At the Stillinger-Weber (force field) level, rhombohedral HgSTeZn [R3m, No. 160] shows a Hill shear modulus of 23.78 GPa, a VRH Young's modulus of 63.54 GPa, a single-crystal elastic constant C11 of 99.62 GPa, a single-crystal elastic constant C12 of 49.76 GPa, a single-crystal elastic constant C13 of 45.21 GPa and a single-crystal elastic constant C33 of 102.0 GPa.
At the PBEsol level, orthorhombic Ba4BiNiO8 [Cmmm, No. 65] (+1.5% [001] uniaxial strain) shows a near-Fermi-level density of states (DOS, window half-width ≈ 0.4 eV) of 0.259 states/eV per atom, a strain energy per atom of 1.505 meV per atom and a uniaxial stress (+ tensile, − compressive) of 2.181 GPa.
At the PBEsol+DMFT level, trigonal As2NiO9Sr3 [P-3m1, No. 164] (with the lattice vectors of Sr3NiSb2O9) shows a largest long-lived d-shell local moment in the paramagnetic state of 1.871 μB and a maximum short-time (τ = 0) d-shell moment of 1.906 μB.
According to HSE06, MgLa3O [Pmmm] has a frequency of the lowest Γ-point optical mode (negative values denote imaginary frequencies) of 62.20 cm^-1.
At the r²SCAN level, cubic NiW3 [Pm-3n, No. 223] shows a formation energy of 0.18 eV/atom.
At the BEEF-vdW level, trigonal Br2Cl4Ti3 [P3m1, No. 156] shows a formation energy of -1.46 eV/atom.
According to r²SCAN, trigonal In2LaNaP2 [P-3m1, No. 164] has a near-Fermi-level density of states (DOS, window half-width ≈ 0.2 eV) of 0.608 states/eV per atom.
According to r²SCAN, rhombohedral F6PbRe [R-3, No. 148] (remark: doubtful: it includes the strain energy of another functional's geometry) has a formation energy of -2.42 eV/atom.
At the r²SCAN level, orthorhombic Cd5FeZr6 [Immm, No. 71] shows a maximum distance from Zr to its first-shell neighbors of 3.249 Å.
According to r²SCAN, monoclinic Mn2W5 [C2/m, No. 12] has a net magnetization of 0.53 μ_B/atom.
At the PBEsol level, tetragonal Ni2ScSi3 [I4/mmm, No. 139] (+3% strain along [100], no Poisson relaxation) shows a near-Fermi-level density of states (DOS, window half-width ≈ 0.4 eV) of 0.494 states/eV per atom, a strain energy per atom of 8.968 meV per atom and a uniaxial stress (+ tensile, − compressive) of 6.861 GPa.
At the r2SCAN+D4 level, tetragonal Al4As2GaSb3 [I-4m2, No. 119] (remark: doubtful) shows an electron effective mass of 0.27 mₑ.